A gain peak (mostly the umbrella of CH3 bonded to C) in the infrared difference spectrum (after less before, reacting groups only, field normal to the surface, 20 cm-1 line width) of the step O-SiMe3* + [AlMe2(OiPr)]2 → O-Al2Me3(OiPr)2* + SiMe4 (earlier: SiMe3(NMe2) binds at O-H and loses NMe2 as HNMe2) on α-cristobalite SiO2(101) with 4.9 single silanols per nm² (1.6 nm² cell) was studied in r²SCAN+rVV10 (remark: not checked against measurements; the product may have lower forms), where its infrared intensity gained (per cell, as that of one line of the same height) equals 16 km/mol.